Calculated properties

r2SCAN+D3(BJ) run on monoclinic AsP₅ (Cm, no. 8) finished: mean electron mass = 0.30 electron masses
WC run on monoclinic SrZnSn₂ (P2₁/m, no. 11), (010)-oriented surface, t_film = 6.8 Å finished: density of states within about 0.2 eV of the Fermi level = 0.586 states/eV per atom
rVV10 run on β-indium monoselenide (P6₃/mmc, no. 194), point defect Sc(In), site fraction 1/16 finished: substitution energy = -1.48 eV
PBEsol run on Li6PO5Br (F-43m), neutral Li interstitial, 52-atom cell, from the pure elements finished: defect formation energy = 2.97 eV
BEEF-vdW run on thortveitite-type indium disilicate, point defect S(O) (site 3 of 3), site fraction 1/28 finished: calculated widest gap near the Fermi level = 2.358 eV, calculated gap between filled and empty levels = 2.358 eV
HSE12 run on triclinic Ga₂Al₂N₃As (P1, no. 1) finished: density of states within about 0.4 eV of the Fermi level = 0.024 states/eV per atom
rev-vdW-DF2 run on tetragonal CaPd₂In₇ (I4/mmm, no. 139), (100)-oriented surface, t_film = 4.6 Å finished: work function = 4.07 eV
r²SCAN run on CaPd4Al6 (P-6m2), Pt substituting for Pd (9-fold site), 1 in 12 finished: density of states within about 0.4 eV of the Fermi level = 0.325 states/eV per atom